DFT results

- MOF-74(Zn) with 1 out of 6 Zn atoms replaced by Mg and Cl on the aromatic rings: PBE-D4 binding of PH3 94.7 kJ/mol, binding of CO2 39.6 kJ/mol, largest sphere that fits 9.69 Å, largest sphere that passes 8.6 Å